DFT results

r2SCAN predicts that B11 TiAg (at a temperature of 300 K) (remark: metallic, and in good metals electrons carry most of the heat; the lattice part leaves out scattering by electrons, so may be too high) has an electron thermal conductivity k$_{e}$ at 300 K (WF law) of 71 W/(m K), a lattice thermal conductivity (κ$_{l}$) along [100] of 11 W/(m K), a phonon thermal conductivity along b of 11 W/(m K) and a c-axis lattice thermal conductivity of 3.1 W/(m K).

r2SCAN gives Ge2 Y1 (Cmmm, #65) (at a temperature of 300 K) (remark: metallic, and in good metals electrons carry most of the heat; the lattice part leaves out scattering by electrons, so may be too high) an electron thermal conductivity k$_{e}$ at 300 K (WF law) of 13 W/(m K), a lattice heat conductivity of 1.5 W/(m K), a k$_{L}$ (no isotope scattering) of 1.5 W/(m K), a κ$_{L}$ at 100 nm grain size of 1.3 W/(m K), a lattice thermal diffusivity of 0.80 mm²/s, a ρc_v of 1.86 MJ/(m³ K) and a mode-heat-capacity-weighted average anharmonic linewidth as a percentage of frequency of 4.5.

r2SCAN predicts that B20 NiSi (P213) (at 300 K) (remark: metallic, and in good metals electrons carry most of the heat; the lattice part leaves out scattering by electrons, so may be too high) has an electron thermal conductivity k$_{e}$ at 300 K (WF law) of 21 W/(m K), a lattice heat conductivity of 3.5 W/(m K), a k$_{L}$ (no isotope scattering) of 3.5 W/(m K), a κ$_{L}$ at 100 nm grain size of 2.9 W/(m K), a lattice thermal diffusivity of 1.0 mm²/s, a ρc_v of 3.31 MJ/(m³ K) and a mode-heat-capacity-weighted average anharmonic linewidth as a percentage of frequency of 3.0.

r2SCAN predicts that orthorhombic PdSi (at a temperature of 300 K) (remark: metallic, and in good metals electrons carry most of the heat; the lattice part leaves out scattering by electrons, so may be too high) has an electron thermal conductivity k$_{e}$ at 300 K (WF law) of 49 W/(m K), a lattice thermal conductivity (κ$_{l}$) along [100] of 7.0 W/(m K), a phonon thermal conductivity along b of 6.1 W/(m K) and a c-axis lattice thermal conductivity of 6.8 W/(m K).

r2SCAN gives L10-ordered MnGa (at a temperature of 300 K) (remark: metallic, and in good metals electrons carry most of the heat; the lattice part leaves out scattering by electrons, so may be too high) a κ$_{e}$ at 300 K (Wiedemann–Franz, PBEsol) of 37 W/(m K), a lattice heat conductivity of 15 W/(m K), a k$_{L}$ (no isotope scattering) of 16 W/(m K), a κ$_{L}$ at 100 nm grain size of 12 W/(m K), a lattice thermal diffusivity of 5.5 mm²/s, a ρc_v of 2.77 MJ/(m³ K) and a mode-heat-capacity-weighted average anharmonic linewidth as a percentage of frequency of 0.96.

r2SCAN predicts that Zr3O (P6322) (at 300 K) (remark: metallic, and in good metals electrons carry most of the heat; the lattice part leaves out scattering by electrons, so may be too high) has an electron thermal conductivity k$_{e}$ at 300 K (WF law) of 6.6 W/(m K), a lattice heat conductivity of 11 W/(m K), a k$_{L}$ (no isotope scattering) of 13 W/(m K), a κ$_{L}$ at 100 nm grain size of 7.7 W/(m K), a lattice thermal diffusivity of 5.6 mm²/s, a ρc_v of 2.06 MJ/(m³ K) and a mode-heat-capacity-weighted average anharmonic linewidth as a percentage of frequency of 0.52.

r2SCAN predicts that L12 FePt3 (Pm-3m) (at 300 K) (remark: metallic, and in good metals electrons carry most of the heat; the lattice part leaves out scattering by electrons, so may be too high) has a κ$_{e}$ at 300 K (Wiedemann–Franz, PBEsol) of 33 W/(m K), a lattice heat conductivity of 5.3 W/(m K), a k$_{L}$ (no isotope scattering) of 5.3 W/(m K), a κ$_{L}$ at 100 nm grain size of 3.9 W/(m K), a lattice thermal diffusivity of 2.0 mm²/s, a ρc_v of 2.72 MJ/(m³ K) and a mode-heat-capacity-weighted average anharmonic linewidth as a percentage of frequency of 1.8.

r2SCAN gives In2 S4 Sc1 (Imma, #74) (at a temperature of 300 K) (remark: metallic, and in good metals electrons carry most of the heat; the lattice part leaves out scattering by electrons, so may be too high) an electron thermal conductivity k$_{e}$ at 300 K (WF law) of 4.5 W/(m K), a lattice heat conductivity of 1.6 W/(m K), a k$_{L}$ (no isotope scattering) of 1.6 W/(m K), a κ$_{L}$ at 100 nm grain size of 1.3 W/(m K), a lattice thermal diffusivity of 0.95 mm²/s, a ρc_v of 1.65 MJ/(m³ K) and a mode-heat-capacity-weighted average anharmonic linewidth as a percentage of frequency of 4.3.

r2SCAN predicts that CsCl-type FeSi (at a temperature of 300 K) (remark: metallic, and in good metals electrons carry most of the heat; the lattice part leaves out scattering by electrons, so may be too high) has an electron thermal conductivity k$_{e}$ at 300 K (WF law) of 59 W/(m K), a lattice heat conductivity of 42 W/(m K), a k$_{L}$ (no isotope scattering) of 45 W/(m K), a κ$_{L}$ at 100 nm grain size of 31 W/(m K), a lattice thermal diffusivity of 13 mm²/s, a ρc_v of 3.38 MJ/(m³ K) and a mode-heat-capacity-weighted average anharmonic linewidth as a percentage of frequency of 0.54. As measured, FeSi (P213) has a thermal conductivity of 10.13 W/(m K) (293 K).

r2SCAN predicts that D023 MnPd$_{3}$ (I4/mmm, #139) (at a temperature of 300 K) (remark: metallic, and in good metals electrons carry most of the heat; the lattice part leaves out scattering by electrons, so may be too high) has a κ$_{e}$ at 300 K (Wiedemann–Franz, PBEsol) of 43 W/(m K), a lattice heat conductivity of 5.1 W/(m K), a k$_{L}$ (no isotope scattering) of 5.2 W/(m K), a κ$_{L}$ at 100 nm grain size of 4.1 W/(m K), a lattice thermal diffusivity of 1.9 mm²/s, a ρc_v of 2.67 MJ/(m³ K) and a mode-heat-capacity-weighted average anharmonic linewidth as a percentage of frequency of 1.8.

r2SCAN predicts that Ti3P-type Nb3Si (P42/n) (at 300 K) (remark: metallic, and in good metals electrons carry most of the heat; the lattice part leaves out scattering by electrons, so may be too high) has a κ$_{e}$ at 300 K (Wiedemann–Franz, PBEsol) of 6.6 W/(m K), a lattice thermal conductivity κ$_{L}$ of an individual 100 nm crystallite along the a axis of 5.2 W/(m K), an intragranular κ$_{lat}$ along the b axis (grain size 100 nm) of 5.2 W/(m K) and a lattice contribution to the thermal conductivity along c within one grain of size 100 nm of 7.0 W/(m K).

r2SCAN gives W (at a temperature of 300 K) (remark: metallic, and in good metals electrons carry most of the heat; the lattice part leaves out scattering by electrons, so may be too high) an electron thermal conductivity k$_{e}$ at 300 K (WF law) of 140 W/(m K), a lattice heat conductivity of 190 W/(m K), a k$_{L}$ (no isotope scattering) of 280 W/(m K), a κ$_{L}$ at 100 nm grain size of 63 W/(m K), a lattice thermal diffusivity of 75 mm²/s, a ρc_v of 2.47 MJ/(m³ K) and a mode-heat-capacity-weighted average anharmonic linewidth as a percentage of frequency of 0.075. Measurements on it find a thermal conductivity of 174 W/(m K) (bcc, 298 K).

r2SCAN predicts that Co1 Fe1 (Fd$\bar{3}$m, #227) (at a temperature of 300 K) (remark: metallic, and in good metals electrons carry most of the heat; the lattice part leaves out scattering by electrons, so may be too high) has a κ$_{e}$ at 300 K (Wiedemann–Franz, PBEsol) of 270 W/(m K), a lattice heat conductivity of 71 W/(m K), a k$_{L}$ (no isotope scattering) of 73 W/(m K), a κ$_{L}$ at 100 nm grain size of 45 W/(m K), a lattice thermal diffusivity of 22 mm²/s, a ρc_v of 3.30 MJ/(m³ K) and a mode-heat-capacity-weighted average anharmonic linewidth as a percentage of frequency of 0.25.

r2SCAN gives Mo (Im-3m) (at 300 K) (remark: metallic, and in good metals electrons carry most of the heat; the lattice part leaves out scattering by electrons, so may be too high) an electron thermal conductivity k$_{e}$ at 300 K (WF law) of 130 W/(m K), a lattice heat conductivity of 91 W/(m K), a k$_{L}$ (no isotope scattering) of 320 W/(m K), a κ$_{L}$ at 100 nm grain size of 45 W/(m K), a lattice thermal diffusivity of 37 mm²/s, a ρc_v of 2.46 MJ/(m³ K) and a mode-heat-capacity-weighted average anharmonic linewidth as a percentage of frequency of 0.079. Experiment gives it a thermal conductivity of 142 W/(m K) (bcc, 293 K).

r2SCAN gives In1 Pd2 Sr2 (C2/c, #15) (at a temperature of 300 K) (remark: metallic, and in good metals electrons carry most of the heat; the lattice part leaves out scattering by electrons, so may be too high) an electron thermal conductivity k$_{e}$ at 300 K (WF law) of 27 W/(m K), a lattice thermal conductivity (κ$_{l}$) along [100] of 2.2 W/(m K), a phonon thermal conductivity along b of 1.7 W/(m K) and a c-axis lattice thermal conductivity of 2.4 W/(m K).

r2SCAN predicts that FeB-type MnB (Pnma, #62) (at a temperature of 300 K) (remark: metallic, and in good metals electrons carry most of the heat; the lattice part leaves out scattering by electrons, so may be too high) has a κ$_{e}$ at 300 K (Wiedemann–Franz, PBEsol) of 29 W/(m K), a lattice thermal conductivity (κ$_{l}$) along [100] of 63 W/(m K), a phonon thermal conductivity along b of 91 W/(m K) and a c-axis lattice thermal conductivity of 76 W/(m K). Experimentally, MnB (Pnma) has a thermal conductivity of 7.7 W/(m K).